Formula; Space group; System; Functional; Remark; Result
monoclinic ZrO2; #14; Tc atom occupying a Zr lattice site (Tc_Zr), net magnetization 0 μB (q = +3), 1 μB (q = +2); DD-r2SCAN; "the host also self-traps holes; such barriers missed their lab check, and real ones can be far lower"; "classical hole capture barrier at charge +2 from the configuration coordinate diagram 0.00 eV; Marcus barrier for hole capture in charge state +2 0.00 eV"
transition state for the gas-phase ligand-exchange reaction MoO2Br2 + GeH4 → MoH(O)2Br + GeH3Br; -; singlet PES; ωB97X-D3(BJ); -; "length of the forming Ge–Br bond 2.64 Å; Mayer bond order (MBO) of the Ge–Br bond being formed 0.48"
corundum (Al2O3); -; Zr–C complex (Zr_Al–C_Al), charge -1, spin 1/2, about C1 symmetry, nucleus: Al with 6 O at 1.81 to 2.04 Å, 3.13 Å from the atom with the most spin; DD-PBE0 on HSE06 geometries; "this charge is never the stable one; the isotropic part lacks core polarization"; "²⁷Al Fermi contact coupling A_iso 16.7 MHz; ²⁷Al anisotropic hyperfine constant b (A∥ = a + 2b) 1.72 MHz"
tellurium-doped R3m InGaZnO4 with a dopant concentration of 1.4×10²¹ cm⁻³ (11.1% of the indium sites); -; crystalline, Ga and Zn in distinct layers, ordered neutral dopants, lattice constants fixed at pristine r2SCAN values, dopant site symmetry m, SOC neglected; DFT (r2SCAN); "the same calculation in HSE06 missed its lab check; another form is close in energy, and other methods may prefer it"; "Drude effective mass in the c direction of the dopant-free host with the same number of electrons in rigid bands 0.519 m0; optical mass tensor component normal to c for undoped host bands rigidly filled to the same electron density 0.444 m0"